Simulation summary

formula & space group & method & result \\
\hline
Cd3Se2S & Cc & r²SCAN+rVV10 & density 5.36 g/cm3; formation energy with respect to competing phases 3 meV/atom; cohesive energy (E_coh) 2.82 eV per atom \\
hexagonal MnPtGa & P63/mmc & r2SCAN & density 11.73 g/cm3; formation energy with respect to competing phases -39 meV/atom; cohesive energy (E_coh) 4.56 eV per atom; electronic DOS g(E_F) 0.30 per eV per atom \\